formula & space group & method & remark & highest phonon wavenumber at q = 0 (without LO–TO splitting) [cm⁻¹] \\
\hline
NaLiTa2S6 & R32 & SevenNet-l3i5+D3(BJ) (machine-learned potential) & without LO-TO splitting & 480 \\
rock-salt HfN & Fm-3m & WC & without LO-TO splitting & 507 \\
HfTi2Nb3N6 & C2/m & DFT-PBEsol & without LO-TO splitting & 614 \\
HfWZr2S8 & C2/m & MACE-MPA-0 (machine-learned potential) & without LO-TO splitting & 327 \\